Simulation summary

Compound, Symmetry, Case, Theory, Remark, Result, observed
ZnSiF6, "R-3, No. 148", -, r2SCAN+rVV10, -, conduction-band effective mass 0.57 m₀, -
Ti2CN, "P4/mmm, No. 123", (110) face, the study of adsorption in HSE06 (starting from r2SCAN's structures), -, DFT-HSE06 adsorption energy of atomic hydrogen 0.08 eV; DFT-HSE06 adsorption energy of atomic nitrogen 0.23 eV; E_ads(H) − E_ads(N) (HSE06) -0.145 eV, -
TlI-type SnS, -, arsenic substitutional on tin, a hydrogen-like model (on r2SCAN+rVV10's band mass), a hydrogen-like estimate, "HSE06 donor ionization energy 0.00 eV; distance of the deepest charge transition level from the closer band edge, calculated with HSE06 0.00 eV", -
magnesium titanium oxide Mg6TiO8, "Fm-3m, No. 225", -, G0W0 with the Bethe-Salpeter equation (from r2SCAN), -, calculated optical band gap (G0W0-BSE) 4.75 eV; lowest zero-momentum exciton energy EX (G0W0/BSE) 4.78 eV; calculated exciton binding energy included in the optical gap 1.95 eV, -
In12BiSb3O28, "C2/m, No. 12", -, DFT-HSE06, -, calculated bandgap 2.07 eV, -
barium nickel silicide BaNi2Si2, "Cmcm, No. 63", -, DFT-r2SCAN, -, elongation of the crystal's equilibrium form 1.16; flatness of the crystal's equilibrium form 1.38; largest {hkl} Wulff area fraction 37.1 %; Wulff-averaged surface energy 1.10 J m⁻²; energy of formation for a particle 5 nanometres in size -0.417 eV per atom; Wadell sphericity of the Wulff polyhedron 0.91, -
BeZnGe2N4, "Pc, No. 7", -, DFT-r2SCAN, -, ρ 5.55 g/cm3; energy relative to the most stable decomposition products 22 meV/atom; cohesive energy 4.53 eV per atom, -
Sb2Se2S, "Pnma, No. 62", -, r2SCAN+D4, -, formation energy -0.30 eV per atom, -
iridium zinc silicide Ir2ZnSi, "P4/mmm, No. 123", (102) face, RPBE, "on (102), O next to Si, H to Ir", "dissociative adsorption barrier of gas-phase H2O (RPBE) 0.51 eV; ΔE‡(H2O* dissociation, RPBE) 0.61 eV; ETS for H2O dissociation in RPBE 0.509 eV; RPBE dissociative adsorption energy of H2O (adjacent fragments) -0.69 eV", -
Sr-Mg-Al compound SrMg8Al4, "I4/mmm, No. 139", -, DFT-r2SCAN, -, volume per atom 21.9 Å³ per atom, -
Sc2GeO5, "C2/c, No. 15", -, DFT-r2SCAN, -, volume per atom 12.5 Å³ per atom, -
nickel zinc boride Ni3ZnB2, "C2/m, No. 12", -, DFT-r2SCAN, -, ρ 7.93 g/cm3; energy relative to the most stable decomposition products -14 meV/atom; cohesive energy 4.90 eV per atom; density of states at the Fermi level 0.31 per eV per atom, -
Pd-Au-In compound Pd5AuIn3, "P6_3/mcm, No. 193", (0001) face, DFT-r2SCAN, -, work function Φ 4.35 eV, -
niobium gallium carbide Nb4GaC3, "P6_3/mmc, No. 194", (0001) face, "RPA, on RPBE's structures", -, CO adsorption energy E_ads calculated within the random-phase approximation (RPA) -1.83 eV, -
holmium tantalum oxide Ho3TaO7, "C222_1, No. 20", -, DFT-HSE06, 4f levels left out, calculated bandgap 5.17 eV, -
high-pressure clinoenstatite (MgSiO3), "C2/c, No. 15", -, r2SCAN+U, -, ρ 3.30 g/cm3, "MgSiO3 (enstatite, Pbca): density = 3.19 g/cm³ (initial density before shock)"
tungsten indium tin sulfide WIn31Sn16S16, "P2, No. 3", -, r2SCAN+rVV10, the magnetic order is undecided, net magnetization 0.05 μB/atom, -
manganese cobalt germanide Mn3Co4Ge, "I4/mmm, No. 139", (114) face, DFT-r2SCAN, -, C adsorption energy (r2SCAN) 1.387 eV; r2SCAN Ead(CH3) 0.03 eV; r2SCAN adsorption energy of C relative to that of CH3 1.36 eV, -
Nb2SbO6F, Imma, (010) surface, r2SCAN+rVV10, a learned potential puts a cut that couldn't be used 0.26 J/m² lower; the crystal distorts in a learned potential, electron affinity at the semilocal level 5.32 eV; depth of the valence band maximum below the vacuum level in semilocal DFT 7.64 eV, -
Hf2CAs, P63/mmc, (10-12) surface, DFT-PBEsol, -, specific surface energy 2.02 J m⁻², -
Pt2Sc4GeAs, "Pm, No. 6", -, DFT-r2SCAN, -, volume per atom 19.1 Å³ per atom, -
NiAs-type TiAs, -, -, r2SCAN+rVV10, -, formation energy -1.07 eV per atom, -
Sn7MoO16, P-1, -, DFT-r2SCAN, -, ρ 7.44 g/cm3; energy relative to the most stable decomposition products 130 meV/atom; cohesive energy 4.85 eV per atom; density of states at the Fermi level 0.01 per eV per atom, -
cesium lead telluride Cs2PbTe3, "C2/m, No. 12", -, r2SCAN+rVV10, -, net magnetization 0.00 μB/atom, -